DFT-PBEsol gives Y_{Ca} in Al4InPt3Ca2 [P-4m2, No. 115] (25% Y doping) a density of states within about 0.4 eV of the Fermi level of 0.498 states/eV per atom.
MS-B86bl gives Ru_{Co} in full-Heusler GaCo2Ti (1 out of 16) (remark: doubtful) a density of states within about 0.4 eV of the Fermi level of 0.348 states/eV per atom, a spin polarisation near the Fermi level of 70.50 %, a net spin moment of the cell of 7.008 μB and a largest spin moment on one atom of 0.918 μB.
optB86b-vdW gives Al_{Si} (10-fold site) in molybdenum disilicide (MoSi2) [Pnma, No. 62] (1 out of 16) a density of states within about 0.4 eV of the Fermi level of 0.169 states/eV per atom.
r2SCAN-L gives Pd_{Zr}⁰ in PdIr2Zr [P4/mmm, No. 123] (supercell size: 32 atoms) a density of states within about 0.4 eV of the Fermi level of 0.875 states/eV per atom.